Calculated properties

Within DFT (r2SCAN), the (001) surface of V4AgTe8 in F-43m (16.3 Å film) is found to have a net spin moment of 0.51 μB per atom.
Within DFT (r2SCAN), V substituting for Ga in D019 Mn3Ga in P63/mmc (1 in 6) (remark: not the ground state; doubtful) is found to have a ΔE_sub of 0.09 eV.
Within hybrid DFT (HSE06), a Sb-for-Zn substitution (Sb(Zn)) (next to 1 Se and 3 Te) in ordered Mg₀.₂₅Zn₀.₇₅Se₀.₅Te₀.₅ in P3m1, No. 156 (site fraction 1/12) is found to have a calculated energy separation between the highest filled and lowest empty states of 0.000 eV.
A Sr-for-Ba substitution (Sr(Ba)) (site 2 of 2) in BaGaGe in P6₃/mmc, No. 194 (site fraction 1/12) was studied in hybrid DFT (HSE06), where its ΔE_sub equals 0.14 eV.
A two-dimensional structure of RaGa₂Br₆ in R3, No. 146 (1-layer slab) was studied in rVV10, where its heat of formation equals -1.39 eV/atom.
Within DFT-LDA, Hf₂TiNi₄Ge₄ in Immm, No. 71 is found to have an electronic DOS in a window of about ±0.4 eV centered on the Fermi energy of 0.468 states/eV per atom.
Within DFT (PBEsol), Ag₂GaBO₄ in I4̄, No. 82 (remark: doubtful) is found to have an average ε∞ of 5.365 and a directionally averaged long-wavelength refractive index of 2.316.
Within MS-B86bl, Ba₄CuAgAu₈Sb₆ in I4̄2m, No. 121 (remark: doubtful: it includes the strain energy of another functional's geometry) is found to have a heat of formation of -0.63 eV/atom.
A (100) slab of CaCo₂B₂N in I4/mmm, No. 139 (film 3.4 angstroms in thickness) was studied in hybrid DFT (HSE06), where its electronic DOS in a window of about ±0.2 eV centered on the Fermi energy equals 0.218 states/eV per atom, its DOS spin polarization near EF equals -0.45 % and its largest single-site spin moment (m_max) equals 1.829 μB.
Within r2SCAN+rVV10, Na₃Ca₂TaO₆ in Fddd, No. 70 is found to have a calculated direct gap Eg,dir of 4.870 eV.
Within DFT (r2SCAN), a P-for-S substitution (P(S)) (site 1 of 3) in ordered ZnS₀.₅Se₀.₅ in Pmm2, No. 25 (site fraction 1/6) is found to have a length of lattice vector a of 3.893 angstrom, a b lattice parameter of 3.891 angstrom, a cell length c of 16.72 angstrom, a doped-site bond distance d_avg, averaged over the 4 nearest neighbours of 2.315 angstrom and a change in average atomic volume of 0.132 %.
BaCaMn4Bi4 in Pm was studied in SevenNet-l3i5 (machine-learned potential) (remark: not the ground state; doubtful: it relaxed to a cell whose proportions differ from the given one's by over 8%), where its transverse sound velocity vt of the polycrystalline aggregate equals 1.220 km s⁻¹ and its Debye characteristic temperature from elastic data equals 134.7 K.